rMS-RPBEl run on Co7Fe (Fm-3m, no. 225) finished: magnetic moment = 1.87 μB/atom
r2SCAN meta-GGA run on FeMnZn4 (Immm, no. 71) finished: magnetic moment = 1.03 μB/atom
r2SCAN+SOC run on LiCrTe2 (P-3m1), spins parallel finished: magnetic moment = 0.75 μB/atom
HSE06+D3(BJ) run on PtS3SeV (P3m1, no. 156), spins alternating (10-10) planes finished: magnetic moment = 0.03 μB/atom